Relaxed structures from a DFT study of In at the Σ13 (431)[-111] symmetric tilt grain boundary in bcc Mo

They can include metastable forms and reference structures, such as a clean host or a free molecule. Learned potentials proposed many of the starting structures, and made any amorphous part.

A periodic cell (InMo159), relaxed in r2SCAN with the first 24 atoms held:
160
Lattice="10.9146 0 0 -4.5478 9.2756 0 0 0 25.2111" pbc="T T T"
Mo 1.447 1.663 0.618
Mo 4.175 1.663 0.618
Mo 6.904 1.663 0.618
Mo 9.633 1.663 0.618
Mo -2.049 4.208 0.898
Mo 0.68 4.208 0.898
Mo 3.409 4.208 0.898
Mo 6.138 4.208 0.898
Mo -2.865 6.838 1.715
Mo -0.137 6.838 1.715
Mo 2.592 6.838 1.715
Mo 5.321 6.838 1.715
Mo -0.591 2.2 23.496
Mo 2.138 2.2 23.496
Mo 4.866 2.2 23.496
Mo 7.595 2.2 23.496
Mo -4.323 8.845 24.313
Mo -1.594 8.845 24.313
Mo 1.135 8.845 24.313
Mo 3.864 8.845 24.313
Mo -0.827 6.301 24.593
Mo 1.902 6.301 24.593
Mo 4.63 6.301 24.593
Mo 7.359 6.301 24.593
Mo -3.892 9.243 2.326
Mo -1.164 9.243 2.327
Mo 1.565 9.243 2.325
Mo 4.294 9.244 2.326
Mo -0.264 2.519 2.94
Mo 2.464 2.519 2.94
Mo 5.193 2.519 2.94
Mo 7.923 2.517 2.943
Mo -1.12 4.977 3.454
Mo 1.609 4.977 3.454
Mo 4.336 4.976 3.453
Mo 7.067 4.977 3.451
Mo -2.055 7.483 4.16
Mo 0.679 7.479 4.155
Mo 3.404 7.483 4.154
Mo 6.134 7.478 4.152
Mo 1.584 0.71 4.774
Mo 4.314 0.711 4.77
Mo 7.041 0.711 4.771
Mo 9.774 0.708 4.775
Mo 0.662 3.213 5.373
Mo 3.389 3.212 5.375
Mo 6.118 3.213 5.374
Mo 8.847 3.214 5.373
Mo -0.217 5.699 5.963
Mo 2.512 5.698 5.967
Mo 5.242 5.705 5.958
Mo 7.969 5.699 5.966
Mo -3.878 8.218 6.643
Mo -1.147 8.211 6.625
Mo 1.574 8.214 6.632
Mo 4.309 8.215 6.629
Mo -0.215 1.428 7.228
Mo 2.515 1.427 7.224
Mo 5.245 1.425 7.227
Mo 7.975 1.425 7.224
Mo -1.129 3.921 7.837
Mo 1.588 3.928 7.826
Mo 4.326 3.924 7.826
Mo 7.045 3.926 7.828
Mo -2.05 6.424 8.429
Mo 0.68 6.434 8.435
Mo 3.414 6.429 8.43
Mo 6.128 6.422 8.438
Mo -2.986 8.915 9.101
Mo -0.257 8.941 9.14
Mo 2.491 8.932 9.13
Mo 5.198 8.933 9.15
Mo 0.732 2.098 9.692
Mo 3.441 2.14 9.653
Mo 6.181 2.117 9.66
Mo 8.896 2.124 9.658
Mo 2.528 4.692 10.247
Mo -0.216 4.682 10.274
Mo 5.259 4.672 10.287
Mo 7.975 4.666 10.268
Mo -1.253 7.061 10.854
Mo 1.499 7.089 10.874
Mo 4.208 7.071 10.886
Mo 6.943 7.074 10.882
Mo 5.361 0.428 11.682
Mo 7.971 0.43 11.709
Mo 10.587 0.391 11.723
In 2.542 0.469 11.919
Mo -1.013 2.97 11.989
Mo 4.459 2.968 11.986
Mo 7.195 2.986 11.994
Mo 1.718 3.138 12
Mo -3.314 7.528 13.247
Mo -0.559 7.593 13.216
Mo 2.169 7.589 13.227
Mo 4.884 7.584 13.231
Mo 5.647 5.042 13.519
Mo 8.389 5.042 13.528
Mo 0.185 5.077 13.547
Mo 2.931 5.053 13.523
Mo 1.032 2.45 14.327
Mo 3.758 2.442 14.345
Mo 6.49 2.423 14.324
Mo 9.215 2.423 14.322
Mo 4.778 0.02 14.941
Mo 7.506 0.017 14.935
Mo 10.235 0.022 14.941
Mo 2.042 0.011 14.95
Mo 3.879 6.748 15.562
Mo 6.604 6.738 15.557
Mo -1.574 6.75 15.566
Mo 1.147 6.75 15.559
Mo -0.721 4.287 16.076
Mo 2.004 4.291 16.078
Mo 4.736 4.282 16.069
Mo 7.468 4.285 16.073
Mo 0.207 1.787 16.773
Mo 2.938 1.785 16.779
Mo 5.671 1.781 16.773
Mo 8.398 1.782 16.771
Mo -3.422 8.562 17.378
Mo -0.694 8.559 17.388
Mo 2.033 8.559 17.384
Mo 4.764 8.558 17.385
Mo -2.498 6.056 17.989
Mo 0.23 6.057 17.993
Mo 2.958 6.055 17.99
Mo 5.689 6.055 17.993
Mo -1.618 3.568 18.581
Mo 1.11 3.568 18.583
Mo 3.839 3.566 18.58
Mo 6.569 3.567 18.58
Mo 2.045 1.057 19.25
Mo 4.775 1.057 19.25
Mo 7.504 1.056 19.249
Mo 10.232 1.056 19.249
Mo -1.623 7.846 19.839
Mo 1.108 7.846 19.84
Mo 3.836 7.847 19.839
Mo 6.564 7.846 19.842
Mo -0.699 5.343 20.442
Mo 2.032 5.342 20.442
Mo 4.76 5.342 20.442
Mo 7.488 5.343 20.444
Mo 0.218 2.84 21.057
Mo 2.947 2.841 21.056
Mo 5.676 2.84 21.055
Mo 8.405 2.84 21.055
Mo 1.149 0.336 21.759
Mo 3.878 0.336 21.759
Mo 6.607 0.337 21.759
Mo 9.335 0.336 21.759
Mo -2.541 7.154 22.271
Mo 0.188 7.154 22.271
Mo 2.916 7.154 22.27
Mo 5.644 7.154 22.27
Mo -1.62 4.606 22.887
Mo 1.109 4.605 22.885
Mo 3.839 4.605 22.887
Mo 6.567 4.604 22.885

A periodic cell (InMo159), relaxed in r2SCAN with the first 24 atoms held:
160
Lattice="10.9146 0 0 -4.5478 9.2756 0 0 0 25.2111" pbc="T T T"
Mo 1.447 1.663 0.618
Mo 4.175 1.663 0.618
Mo 6.904 1.663 0.618
Mo 9.633 1.663 0.618
Mo -2.049 4.208 0.898
Mo 0.68 4.208 0.898
Mo 3.409 4.208 0.898
Mo 6.138 4.208 0.898
Mo -2.865 6.838 1.715
Mo -0.137 6.838 1.715
Mo 2.592 6.838 1.715
Mo 5.321 6.838 1.715
Mo -0.591 2.2 23.496
Mo 2.138 2.2 23.496
Mo 4.866 2.2 23.496
Mo 7.595 2.2 23.496
Mo -4.323 8.845 24.313
Mo -1.594 8.845 24.313
Mo 1.135 8.845 24.313
Mo 3.864 8.845 24.313
Mo -0.827 6.301 24.593
Mo 1.902 6.301 24.593
Mo 4.63 6.301 24.593
Mo 7.359 6.301 24.593
Mo -3.891 9.245 2.325
Mo -1.165 9.247 2.328
Mo 1.565 9.246 2.328
Mo 4.291 9.246 2.325
Mo -0.265 2.52 2.936
Mo 2.464 2.525 2.945
Mo 5.196 2.524 2.94
Mo 7.921 2.526 2.939
Mo -1.117 4.981 3.456
Mo 1.607 4.984 3.458
Mo 4.338 4.982 3.453
Mo 7.067 4.983 3.454
Mo -2.051 7.49 4.157
Mo 0.675 7.49 4.158
Mo 3.407 7.49 4.158
Mo 6.134 7.489 4.156
Mo 1.586 0.721 4.775
Mo 4.314 0.721 4.77
Mo 7.044 0.719 4.773
Mo 9.775 0.728 4.767
Mo 0.666 3.23 5.378
Mo 3.395 3.224 5.369
Mo 6.115 3.226 5.381
Mo 8.854 3.225 5.373
Mo -0.218 5.718 5.967
Mo 2.514 5.715 5.954
Mo 5.244 5.708 5.962
Mo 7.972 5.714 5.963
Mo -3.884 8.228 6.63
Mo -1.147 8.226 6.64
Mo 1.57 8.232 6.632
Mo 4.31 8.229 6.627
Mo -0.218 1.436 7.227
Mo 2.513 1.436 7.219
Mo 5.244 1.443 7.227
Mo 7.974 1.434 7.227
Mo -1.141 3.939 7.832
Mo 1.579 3.936 7.8
Mo 4.309 3.946 7.849
Mo 7.069 3.938 7.817
Mo 0.691 6.433 8.45
Mo 6.154 6.446 8.428
Mo -2.05 6.457 8.436
Mo 3.426 6.485 8.392
Mo -2.988 8.953 9.142
Mo -0.261 8.97 9.132
Mo 2.469 8.967 9.147
Mo 5.212 8.958 9.156
Mo 0.721 2.145 9.661
Mo 3.439 2.098 9.667
Mo 6.179 2.132 9.664
Mo 8.895 2.125 9.665
Mo 5.353 4.685 10.247
Mo -0.251 4.693 10.282
Mo 7.997 4.681 10.272
In 2.586 4.759 10.414
Mo -1.262 7.101 10.882
Mo 4.222 7.1 10.868
Mo 6.955 7.098 10.885
Mo 1.427 7.221 10.888
Mo 2.489 0.418 11.74
Mo 7.957 0.435 11.732
Mo 10.659 0.405 11.719
Mo 5.23 0.46 11.743
Mo -1.009 2.965 11.993
Mo 4.447 3.002 11.987
Mo 7.191 2.981 11.994
Mo 1.686 2.847 12.055
Mo -3.294 7.577 13.233
Mo -0.565 7.559 13.229
Mo 2.162 7.565 13.223
Mo 4.894 7.578 13.223
Mo 0.197 5.012 13.547
Mo 5.667 5.038 13.541
Mo 8.382 5.032 13.531
Mo 2.929 5.006 13.596
Mo 1.004 2.38 14.337
Mo 3.762 2.408 14.328
Mo 6.476 2.405 14.311
Mo 9.203 2.401 14.326
Mo -2.501 9.27 14.948
Mo 0.226 9.271 14.934
Mo 2.951 9.269 14.928
Mo 5.678 9.268 14.942
Mo -1.582 6.729 15.561
Mo 1.143 6.733 15.565
Mo 3.873 6.727 15.558
Mo 6.602 6.729 15.559
Mo -0.72 4.266 16.071
Mo 2.008 4.268 16.077
Mo 4.745 4.266 16.079
Mo 7.464 4.268 16.071
Mo 0.205 1.764 16.787
Mo 2.935 1.766 16.768
Mo 5.668 1.764 16.769
Mo 8.39 1.767 16.768
Mo -3.426 8.54 17.39
Mo -0.695 8.543 17.388
Mo 2.033 8.543 17.385
Mo 4.757 8.542 17.387
Mo -2.5 6.04 17.988
Mo 0.228 6.041 17.991
Mo 2.957 6.04 17.991
Mo 5.685 6.039 17.99
Mo -1.622 3.554 18.582
Mo 1.11 3.554 18.585
Mo 3.839 3.552 18.58
Mo 6.569 3.553 18.581
Mo 4.774 1.046 19.247
Mo 7.501 1.045 19.249
Mo 10.23 1.045 19.248
Mo 2.047 1.043 19.253
Mo -1.622 7.835 19.841
Mo 1.106 7.836 19.841
Mo 3.836 7.837 19.841
Mo 6.563 7.835 19.84
Mo -0.699 5.334 20.442
Mo 2.03 5.334 20.442
Mo 4.758 5.333 20.441
Mo 7.487 5.334 20.442
Mo 0.218 2.832 21.053
Mo 2.947 2.833 21.056
Mo 5.676 2.833 21.056
Mo 8.405 2.833 21.054
Mo 1.147 0.331 21.759
Mo 3.877 0.33 21.762
Mo 6.605 0.33 21.76
Mo 9.333 0.33 21.761
Mo -2.543 7.149 22.271
Mo 0.186 7.148 22.27
Mo 2.914 7.147 22.271
Mo 5.644 7.147 22.27
Mo -1.619 4.602 22.886
Mo 1.109 4.601 22.886
Mo 3.838 4.602 22.885
Mo 6.567 4.602 22.885

A periodic cell (InMo159), relaxed in r2SCAN with the first 24 atoms held:
160
Lattice="10.9146 0 0 -4.5478 9.2756 0 0 0 25.2111" pbc="T T T"
Mo 1.447 1.663 0.618
Mo 4.175 1.663 0.618
Mo 6.904 1.663 0.618
Mo 9.633 1.663 0.618
Mo -2.049 4.208 0.898
Mo 0.68 4.208 0.898
Mo 3.409 4.208 0.898
Mo 6.138 4.208 0.898
Mo -2.865 6.838 1.715
Mo -0.137 6.838 1.715
Mo 2.592 6.838 1.715
Mo 5.321 6.838 1.715
Mo -0.591 2.2 23.496
Mo 2.138 2.2 23.496
Mo 4.866 2.2 23.496
Mo 7.595 2.2 23.496
Mo -4.323 8.845 24.313
Mo -1.594 8.845 24.313
Mo 1.135 8.845 24.313
Mo 3.864 8.845 24.313
Mo -0.827 6.301 24.593
Mo 1.902 6.301 24.593
Mo 4.63 6.301 24.593
Mo 7.359 6.301 24.593
Mo -3.895 9.243 2.323
Mo -1.167 9.244 2.328
Mo 1.56 9.243 2.326
Mo 4.291 9.244 2.329
Mo -0.27 2.518 2.938
Mo 2.46 2.517 2.938
Mo 5.188 2.519 2.938
Mo 7.916 2.518 2.937
Mo -1.127 4.975 3.451
Mo 1.602 4.975 3.451
Mo 4.33 4.976 3.451
Mo 7.06 4.975 3.453
Mo -2.059 7.479 4.155
Mo 0.67 7.479 4.154
Mo 3.398 7.477 4.151
Mo 6.13 7.478 4.151
Mo 1.573 0.709 4.77
Mo 4.304 0.708 4.77
Mo 7.027 0.712 4.769
Mo 9.758 0.704 4.762
Mo 0.652 3.211 5.37
Mo 3.382 3.209 5.37
Mo 6.109 3.209 5.367
Mo 8.838 3.21 5.372
Mo -0.232 5.699 5.963
Mo 2.499 5.699 5.963
Mo 5.227 5.696 5.963
Mo 7.956 5.698 5.962
Mo -3.89 8.208 6.629
Mo -1.167 8.21 6.627
Mo 1.565 8.206 6.627
Mo 4.296 8.217 6.621
Mo -0.229 1.419 7.213
Mo 2.506 1.421 7.224
Mo 5.22 1.423 7.237
Mo 7.957 1.42 7.219
Mo -1.154 3.926 7.821
Mo 1.582 3.927 7.814
Mo 4.315 3.92 7.812
Mo 7.032 3.924 7.825
Mo -2.057 6.419 8.448
Mo 0.656 6.435 8.434
Mo 3.398 6.437 8.427
Mo 6.117 6.424 8.434
Mo -2.997 8.914 9.133
Mo -0.257 8.926 9.136
Mo 2.459 8.928 9.139
Mo 5.188 8.925 9.138
Mo 0.653 2.106 9.603
Mo 8.86 2.106 9.647
Mo 3.394 2.121 9.697
Mo 6.151 2.112 9.654
Mo 2.55 4.725 10.183
Mo -0.218 4.642 10.275
Mo 5.242 4.664 10.272
Mo 7.956 4.667 10.267
Mo -1.243 7.059 10.887
Mo 1.483 7.066 10.89
Mo 4.221 7.083 10.89
Mo 6.927 7.061 10.889
Mo 2.491 0.274 11.649
Mo 5.219 0.408 11.694
Mo 7.916 0.398 11.688
Mo 10.66 0.425 11.689
In 1.718 2.949 12.007
Mo -1.088 2.958 11.978
Mo 4.511 2.988 11.999
Mo 7.171 2.958 11.994
Mo -3.27 7.603 13.225
Mo -0.529 7.587 13.223
Mo 2.196 7.613 13.229
Mo 4.923 7.623 13.225
Mo 0.225 5.049 13.491
Mo 3.014 5.109 13.492
Mo 5.703 5.073 13.521
Mo 8.404 5.061 13.519
Mo 3.784 2.44 14.338
Mo 6.501 2.431 14.338
Mo 9.221 2.432 14.334
Mo 1.006 2.416 14.464
Mo 2.069 0.024 14.946
Mo 4.795 0.02 14.937
Mo 7.527 0.026 14.948
Mo 10.254 0.011 14.959
Mo 1.167 6.744 15.549
Mo -1.561 6.751 15.547
Mo 3.895 6.748 15.556
Mo 6.625 6.757 15.559
Mo -0.712 4.301 16.073
Mo 2.022 4.287 16.079
Mo 4.754 4.291 16.073
Mo 7.483 4.296 16.075
Mo 0.221 1.782 16.807
Mo 2.964 1.785 16.788
Mo 5.677 1.79 16.771
Mo 8.412 1.792 16.777
Mo -3.404 8.558 17.394
Mo -0.677 8.561 17.386
Mo 2.05 8.561 17.385
Mo 4.777 8.563 17.395
Mo -2.486 6.059 17.991
Mo 0.242 6.059 17.985
Mo 2.97 6.057 17.987
Mo 5.698 6.059 17.989
Mo -1.608 3.574 18.585
Mo 1.123 3.574 18.587
Mo 3.853 3.571 18.584
Mo 6.579 3.571 18.582
Mo 2.059 1.058 19.254
Mo 4.788 1.056 19.255
Mo 7.51 1.059 19.252
Mo 10.239 1.056 19.26
Mo -1.61 7.847 19.842
Mo 1.116 7.848 19.841
Mo 3.842 7.845 19.842
Mo 6.574 7.846 19.844
Mo -0.69 5.345 20.443
Mo 2.039 5.346 20.444
Mo 4.767 5.345 20.444
Mo 7.496 5.346 20.443
Mo 0.226 2.842 21.06
Mo 2.954 2.843 21.057
Mo 5.683 2.842 21.058
Mo 8.409 2.842 21.058
Mo 1.156 0.336 21.763
Mo 3.884 0.337 21.761
Mo 6.612 0.336 21.76
Mo 9.341 0.339 21.758
Mo -2.536 7.155 22.272
Mo 0.191 7.154 22.272
Mo 2.92 7.156 22.271
Mo 5.649 7.154 22.272
Mo -1.617 4.606 22.886
Mo 1.113 4.605 22.886
Mo 3.841 4.605 22.886
Mo 6.569 4.605 22.887

A periodic cell (InMo159), relaxed in r2SCAN with the first 24 atoms held:
160
Lattice="10.9146 0 0 -4.5478 9.2756 0 0 0 25.2111" pbc="T T T"
Mo 1.447 1.663 0.618
Mo 4.175 1.663 0.618
Mo 6.904 1.663 0.618
Mo 9.633 1.663 0.618
Mo -2.049 4.208 0.898
Mo 0.68 4.208 0.898
Mo 3.409 4.208 0.898
Mo 6.138 4.208 0.898
Mo -2.865 6.838 1.715
Mo -0.137 6.838 1.715
Mo 2.592 6.838 1.715
Mo 5.321 6.838 1.715
Mo -0.591 2.2 23.496
Mo 2.138 2.2 23.496
Mo 4.866 2.2 23.496
Mo 7.595 2.2 23.496
Mo -4.323 8.845 24.313
Mo -1.594 8.845 24.313
Mo 1.135 8.845 24.313
Mo 3.864 8.845 24.313
Mo -0.827 6.301 24.593
Mo 1.902 6.301 24.593
Mo 4.63 6.301 24.593
Mo 7.359 6.301 24.593
Mo -3.894 9.243 2.328
Mo -1.165 9.243 2.326
Mo 1.563 9.244 2.326
Mo 4.292 9.244 2.327
Mo -0.266 2.516 2.938
Mo 2.462 2.517 2.939
Mo 5.191 2.517 2.939
Mo 7.918 2.516 2.936
Mo -1.126 4.971 3.448
Mo 1.603 4.977 3.454
Mo 4.334 4.975 3.451
Mo 7.06 4.977 3.451
Mo -2.055 7.481 4.159
Mo 0.672 7.479 4.155
Mo 3.403 7.478 4.154
Mo 6.131 7.478 4.153
Mo 1.577 0.709 4.769
Mo 4.306 0.709 4.772
Mo 7.035 0.709 4.774
Mo 9.762 0.711 4.773
Mo 0.658 3.209 5.374
Mo 3.386 3.21 5.37
Mo 6.117 3.208 5.369
Mo 8.844 3.217 5.366
Mo -0.228 5.697 5.952
Mo 2.509 5.695 5.955
Mo 5.228 5.699 5.97
Mo 7.962 5.699 5.96
Mo -3.89 8.214 6.63
Mo -1.168 8.216 6.626
Mo 1.572 8.213 6.615
Mo 4.304 8.207 6.62
Mo -0.224 1.424 7.224
Mo 2.515 1.416 7.238
Mo 5.227 1.424 7.227
Mo 7.963 1.419 7.229
Mo -1.15 3.916 7.829
Mo 1.592 3.916 7.821
Mo 4.324 3.917 7.814
Mo 7.044 3.917 7.823
Mo -2.074 6.429 8.429
Mo 0.642 6.407 8.357
Mo 3.394 6.443 8.443
Mo 6.133 6.43 8.433
Mo -2.995 8.945 9.143
Mo 5.212 8.94 9.145
Mo 2.504 8.978 9.107
Mo -0.24 8.914 9.169
Mo 0.702 2.119 9.667
Mo 3.435 2.113 9.667
Mo 6.166 2.119 9.662
Mo 8.909 2.13 9.671
Mo 2.565 4.611 10.239
Mo -0.211 4.676 10.274
Mo 5.263 4.662 10.266
Mo 7.965 4.658 10.266
Mo -1.376 7.066 10.886
In 1.388 7.054 10.9
Mo 4.247 7.065 10.879
Mo 6.914 7.08 10.892
Mo 2.48 0.446 11.718
Mo 7.943 0.421 11.704
Mo 10.691 0.442 11.721
Mo 5.227 0.472 11.759
Mo -1.006 2.975 11.994
Mo 1.731 3 11.996
Mo 4.458 2.991 12
Mo 7.189 2.977 11.994
Mo -3.293 7.602 13.232
Mo -0.563 7.595 13.225
Mo 4.904 7.601 13.229
Mo 2.216 7.61 13.333
Mo 5.675 5.053 13.527
Mo 8.391 5.052 13.519
Mo 0.201 5.047 13.559
Mo 2.95 5.035 13.573
Mo 1.032 2.418 14.323
Mo 3.758 2.427 14.326
Mo 6.487 2.425 14.326
Mo 9.217 2.421 14.327
Mo 2.064 0.015 14.936
Mo 4.774 0.022 14.941
Mo 10.245 0.018 14.943
Mo 7.521 0.019 14.957
Mo 3.906 6.742 15.579
Mo 6.615 6.747 15.563
Mo -1.57 6.756 15.558
Mo 1.163 6.758 15.566
Mo -0.707 4.292 16.066
Mo 2.021 4.287 16.083
Mo 4.754 4.284 16.08
Mo 7.477 4.29 16.07
Mo 0.221 1.784 16.774
Mo 2.945 1.785 16.776
Mo 5.678 1.783 16.772
Mo 8.407 1.794 16.778
Mo -3.414 8.56 17.389
Mo -0.687 8.559 17.391
Mo 2.043 8.56 17.397
Mo 4.772 8.562 17.393
Mo -2.489 6.054 17.988
Mo 0.235 6.055 17.993
Mo 2.968 6.054 17.996
Mo 5.699 6.055 17.998
Mo -1.611 3.566 18.58
Mo 1.116 3.569 18.583
Mo 3.848 3.567 18.584
Mo 6.576 3.57 18.585
Mo 2.052 1.057 19.252
Mo 4.781 1.057 19.251
Mo 7.51 1.058 19.254
Mo 10.239 1.058 19.252
Mo -1.616 7.847 19.841
Mo 1.113 7.848 19.845
Mo 3.843 7.847 19.845
Mo 6.572 7.847 19.842
Mo -0.693 5.345 20.443
Mo 2.036 5.343 20.444
Mo 4.764 5.343 20.445
Mo 7.495 5.343 20.444
Mo 0.222 2.841 21.055
Mo 2.952 2.841 21.056
Mo 5.68 2.841 21.057
Mo 8.41 2.841 21.056
Mo 1.153 0.337 21.761
Mo 3.881 0.337 21.76
Mo 6.61 0.337 21.76
Mo 9.339 0.337 21.76
Mo -2.539 7.155 22.272
Mo 0.189 7.154 22.271
Mo 2.918 7.154 22.272
Mo 5.648 7.154 22.273
Mo -1.619 4.605 22.887
Mo 1.111 4.605 22.886
Mo 3.84 4.605 22.887
Mo 6.569 4.604 22.884

A periodic cell (InMo159), relaxed in r2SCAN with the first 24 atoms held:
160
Lattice="10.9146 0 0 -4.5478 9.2756 0 0 0 25.2111" pbc="T T T"
Mo 1.447 1.663 0.618
Mo 4.175 1.663 0.618
Mo 6.904 1.663 0.618
Mo 9.633 1.663 0.618
Mo -2.049 4.208 0.898
Mo 0.68 4.208 0.898
Mo 3.409 4.208 0.898
Mo 6.138 4.208 0.898
Mo -2.865 6.838 1.715
Mo -0.137 6.838 1.715
Mo 2.592 6.838 1.715
Mo 5.321 6.838 1.715
Mo -0.591 2.2 23.496
Mo 2.138 2.2 23.496
Mo 4.866 2.2 23.496
Mo 7.595 2.2 23.496
Mo -4.323 8.845 24.313
Mo -1.594 8.845 24.313
Mo 1.135 8.845 24.313
Mo 3.864 8.845 24.313
Mo -0.827 6.301 24.593
Mo 1.902 6.301 24.593
Mo 4.63 6.301 24.593
Mo 7.359 6.301 24.593
Mo -3.89 9.243 2.331
Mo -1.16 9.244 2.334
Mo 1.568 9.243 2.333
Mo 4.297 9.243 2.329
Mo -0.262 2.518 2.943
Mo 2.467 2.519 2.942
Mo 5.195 2.518 2.943
Mo 7.925 2.518 2.946
Mo -1.114 4.982 3.455
Mo 1.613 4.977 3.458
Mo 4.341 4.977 3.453
Mo 7.069 4.976 3.457
Mo -2.046 7.48 4.161
Mo 0.679 7.483 4.164
Mo 3.415 7.478 4.151
Mo 6.133 7.484 4.165
Mo 1.59 0.711 4.776
Mo 4.314 0.71 4.774
Mo 7.047 0.711 4.767
Mo 9.775 0.708 4.775
Mo 0.662 3.21 5.375
Mo 3.401 3.204 5.384
Mo 6.119 3.216 5.376
Mo 8.853 3.213 5.376
Mo -0.219 5.693 5.969
Mo 2.518 5.689 5.956
Mo 5.246 5.7 5.962
Mo 7.974 5.697 5.968
Mo -3.867 8.212 6.634
Mo -1.155 8.212 6.641
Mo 1.577 8.197 6.593
Mo 4.306 8.214 6.647
Mo -0.199 1.423 7.231
Mo 2.519 1.429 7.231
Mo 7.983 1.448 7.213
Mo 5.265 1.406 7.254
Mo -1.126 3.932 7.833
Mo 1.593 3.916 7.826
Mo 4.327 3.925 7.827
Mo 7.05 3.94 7.832
Mo -2.048 6.428 8.448
Mo 0.7 6.447 8.446
Mo 3.43 6.373 8.426
Mo 6.154 6.433 8.443
Mo -2.967 8.939 9.161
Mo -0.301 8.927 9.177
Mo 5.29 8.94 9.16
In 2.507 8.92 9.26
Mo 0.73 2.126 9.673
Mo 3.438 2.124 9.67
Mo 8.896 2.106 9.665
Mo 6.153 2.21 9.687
Mo 2.533 4.647 10.273
Mo -0.208 4.652 10.262
Mo 5.253 4.681 10.291
Mo 7.99 4.684 10.275
Mo -1.257 7.069 10.907
Mo 4.197 7.097 10.875
Mo 6.951 7.07 10.897
Mo 1.426 6.965 10.966
Mo 2.512 0.438 11.742
Mo 5.254 0.448 11.726
Mo -0.186 0.456 11.753
Mo 8.04 0.516 11.911
Mo -0.995 2.995 11.988
Mo 1.731 2.98 11.997
Mo 4.451 2.984 12.006
Mo 7.188 3.013 12.002
Mo -3.304 7.595 13.232
Mo -0.579 7.6 13.239
Mo 2.143 7.591 13.242
Mo 4.876 7.575 13.219
Mo 0.2 5.059 13.511
Mo 2.926 5.055 13.521
Mo 5.651 5.056 13.527
Mo 8.387 5.058 13.526
Mo 1.018 2.428 14.322
Mo 3.752 2.424 14.326
Mo 6.481 2.434 14.322
Mo 9.207 2.436 14.315
Mo 2.033 0.023 14.937
Mo 4.77 0.025 14.933
Mo 7.498 0.026 14.935
Mo 10.214 0.019 14.916
Mo 3.872 6.749 15.554
Mo -1.583 6.751 15.557
Mo 1.146 6.752 15.558
Mo 6.599 6.751 15.557
Mo -0.721 4.292 16.073
Mo 2.003 4.288 16.065
Mo 4.733 4.288 16.07
Mo 7.465 4.29 16.068
Mo 0.202 1.785 16.763
Mo 2.932 1.785 16.767
Mo 5.662 1.785 16.77
Mo 8.39 1.785 16.764
Mo -3.431 8.562 17.379
Mo -0.7 8.559 17.384
Mo 2.028 8.56 17.387
Mo 4.758 8.562 17.38
Mo -2.505 6.058 17.987
Mo 0.225 6.054 17.989
Mo 2.955 6.056 17.987
Mo 5.682 6.057 17.986
Mo -1.622 3.569 18.576
Mo 1.108 3.568 18.577
Mo 3.836 3.569 18.578
Mo 6.565 3.569 18.578
Mo 2.042 1.058 19.245
Mo 4.77 1.059 19.246
Mo 7.5 1.058 19.246
Mo 10.228 1.058 19.245
Mo -1.625 7.848 19.836
Mo 1.105 7.847 19.836
Mo 3.834 7.847 19.837
Mo 6.562 7.848 19.836
Mo -0.7 5.345 20.438
Mo 2.029 5.344 20.439
Mo 4.757 5.344 20.439
Mo 7.485 5.344 20.439
Mo 0.217 2.841 21.052
Mo 2.945 2.841 21.054
Mo 5.674 2.841 21.053
Mo 8.403 2.842 21.053
Mo 1.147 0.336 21.759
Mo 3.876 0.337 21.758
Mo 6.605 0.337 21.757
Mo 9.334 0.337 21.757
Mo -2.543 7.154 22.269
Mo 0.185 7.154 22.268
Mo 2.914 7.154 22.269
Mo 5.642 7.154 22.269
Mo -1.622 4.605 22.882
Mo 1.106 4.607 22.883
Mo 3.837 4.605 22.882
Mo 6.565 4.606 22.883
